DFT results

[HSE06] BaMgS2O8 (R-3): theoretical Eg (direct) = 8.223 eV